Simulation summary

Crystal & Symmetry & Case & Method & Remark & Result \\
\hline
non-crystalline SiO₂ with 4.1 surface OH groups per square nanometer & - & reaction O-H* + MoO2Br2 → O-MoO2Br* + HBr at a full inhibitor layer of bis(dimethylamino)dimethylsilane (bound by SiMe2(NMe2)2 + H* → SiC4H12N* + C2H7N; 2.1 per nm²), less one molecule per cell,, cell footprint 1.45 nm² & rev-vdW-DF2//r2SCAN+rVV10 & not checked against measurements; a higher saddle may lie on the way; an unconfirmed saddle; one patch of a glass that a learned potential made; the reference layer relaxed to a lower form; the slab has a lower form & apparent barrier (transition state vs. separated reactants) 0.14 eV; E_a from the adsorbed state 0.75 eV; ΔE_TS = E_TS(with inhibitor) − E_TS(without inhibitor), best site on each surface -0.01 eV \\
silicon impurity at the (112̄4)[11̄00] symmetric tilt boundary in hexagonal close-packed ruthenium & - & Γ = 1/0.65 atoms/nm² & DFT (r2SCAN) & only its sign was checked against measurements; the host has moments that may be an artifact & change in ideal work of separation per segregant atom, Rice-Wang thermodynamic model, segregant at its most favourable site on either fracture surface (negative if embrittling) -0.78 eV; change in the Griffith work of interfacial separation due to the solute (most stable site on either fracture surface) -0.19 J m⁻² \\
Co_1 on Pd(111) & - & - & RPBE & the same calculation in r2SCAN+rVV10 missed its lab check on barriers; the slab's magnetism may be an artefact & ΔE_hop, easy direction 0.119 eV \\
cubic Ni₃Al₄ intermetallic & #230 & - & rev-vdW-DF2 & - & volume per atom 13 A^3/atom \\
underdense amorphous InGaZnO₄ of density 5.53 g/cm³ & - & O atom (bonded to 2 In and 2 Zn at 2.02 to 2.19 Å), quenched, defect-free, sample ID 7 & HSE06 on r2SCAN geometries & such values missed their lab check; a learned potential made the glass & C_Q(¹⁷O) 1.51 MHz \\
wurtzite GaN & P63mc & Pd on Ga's site, in its lowest form at each charge & DD-r2SCAN & not checked against measurements & charge-state transition level (0/-1) referenced to the VBM 2.31 eV; dε(0/-1)/dP, referenced to the VBM 8 meV/GPa; pressure coefficient of E_C − ε(0/-1) 29 meV/GPa \\
amorphous Si3N4 with 4.3 NH2 and 4.3 NH per nm² & - & reaction NH2* + Hthd → thd* + NH3 (Hthd = 2,2,6,6-tetramethyl-3,5-heptanedione (enol)), 2.33 nm² cell, gas at 10 Pa & transition-state theory on rev-vdW-DF2//r2SCAN+rVV10 & this method missed its lab check on sticking probabilities; a higher saddle may lie on the way; an upper limit; its edge-sharing tetrahedra may be unusually reactive; one patch of a glass that a learned potential made; the slab has a lower form & base-10 logarithm of the per-site net rate in s⁻¹ at 150 °C, assuming no competing reactions -6.5; base-10 logarithm of the per-site net rate in s⁻¹ at 250 °C, assuming no competing reactions -5.7; base-10 logarithm of the per-site net rate in s⁻¹ at 350 °C, assuming no competing reactions -5.1; base-10 logarithm of the per-site net rate in s⁻¹ at 450 °C, assuming no competing reactions -4.7 \\
W(CO)₆ on the bare p(2×2)-reconstructed Ge(100) surface with buckled dimers & - & coverage 0.78 per nm², reacted: split into WC5O5 (on Ge) and CO (on Ge), 1 W-C bond opened & rev-vdW-DF2//r2SCAN+rVV10 & the same calculation in r2SCAN+rVV10 missed its lab check; other products may be lower & reactive chemisorption energy, gas-phase reference (negative = exothermic) -0.78 eV \\